When the band of the wag of CH2 bonded to two C (one mode per cell) at the reacting site after the step O-H* + Si(nPr)Cl3 → O-Si(nPr)Cl2* + HCl on α-cristobalite SiO2(101) with 4.9 single silanols per nm² (1.6 nm² cell) is calculated with r2SCAN+rVV10 (remark: not checked against measurements; the product may have lower forms), the infrared intensity (per cell, field normal to the surface) is 0.0 km/mol.

We ran DFT-PBEsol on the band of the antisymmetric deformation of CH3 bonded to Al (4 modes per cell) at the reacting site after the step Si-H* + AlMe3 → Si-AlMe2* + CH4 on H–Si(100)(2×1) with one Si–H bond per dimer atom (1.2 nm² supercell) (remark: not checked against measurements; the product may have lower forms; rough, from few k-points) and found that its infrared intensity (per cell, summed over both in-plane directions) is 40 km/mol.